DFT (PBEsol) run on Cd5MgSe3Te3 [P3m1] (remark: doubtful: the gap is so narrow that the bands may be inverted) finished: hole mass (harmonic mean over directions) = 0.161 m_e
DFT (PBEsol) run on ilmenite CoMnO3 finished: lowest optical phonon at the zone centre (negative if imaginary) = 165.3 cm⁻¹
DFT-LDA run on CaFeBiHfO6 [R3] (remark: not the ground state) finished: net magnetic moment = 0.50 μB/atom
PET-OMAD-S (machine-learned potential) run on GaB3N3As [P3m1] finished: formation energy = -0.26 eV/atom